With r2SCAN, we obtain for In4Rh2La3 (P-6, hexagonal) a shear modulus of 27.5 GPa, a Young's modulus of 73.7 GPa, a Poisson ratio of 0.34, a density of 8.01 g/cm³, a hydrostatic bulk modulus of 76.3 GPa and a universal anisotropy index of 0.90.
With r2SCAN, we obtain for UCaSbO2 (I4mm, tetragonal) a plasma frequency of 2.49 eV, a rms Fermi velocity of 3.99 ×10⁵ m/s, a resistivity times mean free path of 35.4 ×10⁻¹⁶ Ω m², a lowest plasma frequency of 0.22 eV, a highest plasma frequency of 3.05 eV and a resistivity times mean free path along best axis of 23.7 ×10⁻¹⁶ Ω m².